{"compound": "SnPbSSe", "space_group": "Pm", "method": "GW (G₀W₀@PBEsol)", "calculated band gap Eg [eV]": 0.78}
{"compound": "19H-silicon carbide", "space_group": "P3m1", "system": "[0001] axis strained by +4.5%, remaining dimensions unchanged", "method": "Tersoff (force field)", "strain-induced change in total energy [meV/atom]": 33.57, "uniaxial normal stress (compression negative) [GPa]": 22.80}
{"compound": "SnSi6Ge7", "space_group": "R3", "system": "+1.6% biaxial strain in the (0001) plane", "method": "PBE0@PBE", "calculated minimum vertical band gap [eV]": 2.199}
{"compound": "LuGdTe2", "space_group": "R-3m", "method": "DFT-PBEsol", "density ρ [g/cm3]": 8.812, "mean nearest-neighbour distance [Å]": 3.003, "unit-cell parameter a [Å]": 4.269, "lattice parameter c [Å]": 21.04, "mean bond length between the Gd site and its 6 nearest neighbours [Å]": 3.071}